Calculated properties

| Crystal | Method | Remark | Standard deviation among sites of the filled Kohn-Sham level of hydrogen, charge state -1 [eV] |
|---|---|---|---|
| H interstitial in an amorphous Ga-Zn mixed oxide (Ga:Zn = 1:5 by moles of metal) | HISS | a learned potential made the glass; leaves out levels buried in the valence band | 0.24 |
| H interstitial in an amorphous In-Ga mixed oxide (In:Ga = 1:2 by moles of metal) | HSE06 (relaxed in HSE06) | a learned potential made the glass; probably too shallow; leaves out levels buried in the valence band | 0.19 |
| H interstitial in an amorphous In-Ga mixed oxide (In:Ga = 1:5 by moles of metal) | r²SCAN | a learned potential made the glass; probably too shallow; leaves out levels buried in the valence band | 0.19 |
| hydrogen interstitial defect in amorphous In-Ga-Zn oxide of metal composition In:Ga:Zn = 2:1:3 | DD-PBE0 | a learned potential made the glass; leaves out levels buried in the valence band | 0.21 |